wurtzite AlSb, +0.75% biaxial strain parallel to (0001) | DFT-HSE06 | calculated energy gap 1.49 eV [observed: unstrained AlSb (phase not stated): band gap = 1.6 eV (indirect, approximate absorption edge, optical absorption)]
Cs2NaRhF6 (space group Fm-3m) | DFT-HSE06 | calculated energy gap 4.20 eV
In2BP3 (space group I-4m2, no. 119) | HSE06@PBE | calculated energy gap 1.00 eV
TaNb3Ni2 (space group Amm2, no. 38), -1.6% biaxial strain parallel to (100) | BEEF-vdW | calculated energy gap 0.00 eV
Ti2ZnGa3 (space group R-3m, no. 166), keeping the Zr2ZnGa3 lattice | DFT (LDA) | calculated energy gap 0.00 eV
NbCoRuSi2 (space group I-4m2, no. 119), keeping the NbCoNiSi2 lattice | DFT-HSE06 | calculated energy gap 0.00 eV
Mg3BN3 (space group P4/mmm, no. 123) | DFT (LDA) | calculated energy gap 0.23 eV
delafossite YCuO2 (space group R-3m), +1.5% shear strain between [11-20] and [1-100] | DFT-HSE06 | calculated energy gap 3.92 eV [observed: unstrained YCuO2 (phase not stated): optical gap = 3.5 eV]
B2PAs (space group P-4m2, no. 115), -3.6% [100] uniaxial strain, lateral dimensions fixed | DFT-HSE06 | calculated energy gap 1.41 eV
AgCu2SbTe4 (space group I-42m), +0.75% biaxial strain in the (110) plane | DFT-HSE06 (remark: doubtful) | calculated energy gap 0.30 eV
SeO2 (space group P4_12_12, no. 92) | DD-r2SCANH | calculated energy gap 4.39 eV
Hf3Fe2Ni (space group P4/mmm, no. 123) | DFT-HSE06 | calculated energy gap 0.00 eV
Ag3Cu (space group P6_3/mmc, no. 194), keeping the Pt3Cu lattice | DFT-HSE06 | calculated energy gap 0.00 eV
In4S2Te3Se (space group P1), +1% biaxial strain in the (010) plane | vdW-DF-cx | calculated energy gap 0.99 eV
Ge4SSe2Te (space group R3m, no. 160) | DFT (LDA) | calculated energy gap 0.27 eV
MnIrPtAu (space group Pmmm, no. 47) | PBEsol+SOC | calculated energy gap 0.00 eV
YSi2 (space group P6/mmm), +1.6% uniaxial strain along [0001], other dimensions held | DFT-PBEsol | calculated energy gap 0.00 eV [observed: unstrained YSi2 (phase not stated): band gap = 0 eV (metallic, no gap)]
BaSn2F6 (space group Immm, no. 71) | DFT (LDA) | calculated energy gap 3.39 eV
In3PS3 (space group Cm, no. 8), keeping the In3AsS3 lattice | r2SCAN+SOC | calculated energy gap 0.83 eV
Ta2Ru2PtCo3 (space group C2/m) | HISS+SOC | calculated energy gap 0.00 eV
hawleyite (CdS) | revM06 | calculated energy gap 3.38 eV [observed: band gap = 2.42 eV (sphalerite, 298 K)]
Ru2Ge (space group Fm-3m, no. 225) | HSEsol | calculated energy gap 0.00 eV
ZrNi2P2 (space group I4/mmm), -0.5% biaxial strain in the (100) plane | DFT (LDA) | calculated energy gap 0.00 eV
Y2In2GaN5 (space group R-3m, no. 166), -2.25% biaxial strain parallel to (10-10) | GW (G0W0 from HSE06) | calculated energy gap 2.41 eV